Computed values

* Cd1 Co1 Fe1 O24 P6 Sb2 in R3, #146: PBE (remark: doubtful) ΔH_mix relative to CdFe2Sb2P6O24 (R-3) and CdCo2Sb2P6O24 (R-3) 0.768 meV per atom